{"compound": "HCOOH on fluorinated anatase-phase TiO2(101) with terminal and bridging F densities of 5.2 and 5.2 nm⁻²", "system": "0.86 intact molecules per nm²", "method": "r²SCAN+rVV10", "remark": "not checked against measurements", "Ead (negative values indicate attraction to the surface) [eV]": -0.56}
{"compound": "atomic Cl adsorbed on Si-terminated NbSi2(10-12) precovered with 7.8 CH3O per nm²", "system": "1.53 nm² cell", "method": "rev-vdW-DF2", "remark": "this method missed its lab check on clean surfaces; the surface itself rearranges; the layer rearranges into a higher form than its reference, and a lower one may exist", "adsorption energy, with more negative values meaning stronger binding [eV]": -2.96, "adsorption energy penalty vs. the clean surface (positive = weaker binding) [eV]": 0.77}